{"formula": "monoclinic LaBi3O4S2", "sg": "Pc", "xc": "r²SCAN", "formation energy [eV per atom]": -1.64}
{"formula": "LiSr2Ge6", "sg": "Cm", "xc": "r²SCAN", "formation energy [eV per atom]": -0.31}
{"formula": "hexagonal LiCu2Be3", "sg": "P6/mmm", "xc": "PBE", "formation energy [eV per atom]": 0.00}
{"formula": "monoclinic LiPSe3", "sg": "C2/m", "xc": "r²SCAN", "formation energy [eV per atom]": -0.51}
{"formula": "LuCo3O6", "sg": "Cmcm", "xc": "r²SCAN", "formation energy [eV per atom]": -1.94}
{"formula": "monoclinic InOCl2", "sg": "C2/m", "xc": "rev-vdW-DF2", "formation energy [eV per atom]": -0.91}
{"formula": "RbAuO", "sg": "I4/mmm", "xc": "HSE06", "formation energy [eV per atom]": -0.80}
{"formula": "tetragonal PtBeSi", "sg": "P4/nmm", "xc": "r²SCAN", "formation energy [eV per atom]": -0.39}
{"formula": "LaSb5O12", "sg": "R-3m", "xc": "r²SCAN", "formation energy [eV per atom]": -1.88}
{"formula": "triclinic K3TcO2(CN)4", "sg": "P-1", "xc": "r2SCAN+rVV10", "formation energy [eV per atom]": -0.59}
{"formula": "tetragonal KLiHgS2", "sg": "I-4m2", "xc": "r2SCAN+rVV10", "formation energy [eV per atom]": -1.00}
{"formula": "rhombohedral Li2MgGa2", "sg": "R-3m", "xc": "r²SCAN", "formation energy [eV per atom]": -0.22}
{"formula": "Pb4Bi2Se", "sg": "R-3m", "xc": "vdW-DF-cx", "formation energy [eV per atom]": -0.07}
{"formula": "SrCuAs", "sg": "P63/mmc", "xc": "HSE06", "formation energy [eV per atom]": -0.94}
{"formula": "hexagonal Mg3AuGa2Al3", "sg": "P-62m", "xc": "r²SCAN", "formation energy [eV per atom]": -0.28}
{"formula": "trigonal LiPd2CuH", "sg": "P3m1", "xc": "r²SCAN", "formation energy [eV per atom]": -0.21}
{"formula": "monoclinic KBaLaTi3O9", "sg": "Cm", "xc": "r²SCAN", "formation energy [eV per atom]": -3.36}
{"formula": "rhombohedral YScTeSe", "sg": "R3m", "xc": "r²SCAN", "formation energy [eV per atom]": -1.66}
{"formula": "TlPbTe2Br2", "sg": "P4mm", "xc": "r2SCAN+rVV10", "formation energy [eV per atom]": -0.64}
{"formula": "SrLa2Ti3O10", "sg": "Cmcm", "xc": "r²SCAN", "formation energy [eV per atom]": -3.57}
{"formula": "rock-salt ZrB", "sg": "Fm-3m", "xc": "r2SCAN+rVV10", "formation energy [eV per atom]": -0.45}
{"formula": "monoclinic CsSnBr2Cl", "sg": "P21/c", "xc": "r2SCAN+rVV10", "formation energy [eV per atom]": -1.48}
{"formula": "rhombohedral Li3Th(CN2)3(N3)", "sg": "R-3m", "xc": "r²SCAN", "formation energy [eV per atom]": -0.58}
{"formula": "Mo3Se2S4", "sg": "Cmcm", "xc": "r2SCAN+rVV10", "formation energy [eV per atom]": -0.91}
{"formula": "hexagonal Ba2Zn2I", "sg": "P63/mmc", "xc": "r2SCAN+rVV10", "formation energy [eV per atom]": -0.83}
{"formula": "cubic Mg2PdH6", "sg": "Fm-3m", "xc": "r²SCAN", "formation energy [eV per atom]": -0.03}
{"formula": "orthorhombic Rb2Se2S", "sg": "Cmc21", "xc": "r2SCAN+rVV10", "formation energy [eV per atom]": -0.94}
{"formula": "monoclinic Ag2HgAl2Se5", "sg": "Cm", "xc": "r²SCAN", "formation energy [eV per atom]": -0.61}
{"formula": "tetragonal KHgBr", "sg": "P4/nmm", "xc": "HSE06", "formation energy [eV per atom]": -1.12}
{"formula": "triclinic Ga3Po2Br5", "sg": "P1", "xc": "r2SCAN+rVV10", "formation energy [eV per atom]": -0.66}
{"formula": "cubic Sc2OsPt", "sg": "Fm-3m", "xc": "r²SCAN", "formation energy [eV per atom]": -0.91}
{"formula": "NaPt2Al", "sg": "I4/mmm", "xc": "r²SCAN", "formation energy [eV per atom]": -0.58}